Simulation summary

- beryllium cadmium tin phosphide BeCdSn2P4 in I-4: r²SCAN+D3(BJ) atomic volume 22 Å3/atom
- Hf4CO in P2/m: MACE-MPA-0 (machine-learned potential) atomic volume 16 Å3/atom
- Hg3SSe2 in P3m1: SOGGA atomic volume 27 Å3/atom
- Au2HgSiS2Se2 in Fmm2: HSE06 atomic volume 24 Å3/atom
- ytterbium cadmium antimonide YbCd2Sb2 in P-3m1: rVV10 atomic volume 30 Å3/atom
- hafnium indium carbide Hf2InC in R-3m: PBEsol atomic volume 17 Å3/atom
- Nb2Pd intermetallic in Fmmm, -0.5% biaxial strain in the (100) plane: LDA atomic volume 16 Å3/atom
- Rb5HBr3F in Cm: PBEsol+D3(BJ) atomic volume 31 Å3/atom
- MgZn3Se3Te in Pmm2: LDA atomic volume 24 Å3/atom
- Li4CaBi2 in R-3m: PET-OMat-S+D3(BJ) (machine-learned potential) atomic volume 22 Å3/atom
- Cd2HgZnSeS3 in Pmm2: Stillinger-Weber (force field) atomic volume 24 Å3/atom
- HfZrCN in Pmma: PBEsol atomic volume 12 Å3/atom